First-principles data

monoclinic Bi1 I1 O3 Ra2 [P21/m]
functional: HSE06
calculated min. direct gap: 4.39 eV

K2NaAlAs2 [Ibam]
functional: HSE06
calculated min. direct gap: 2.09 eV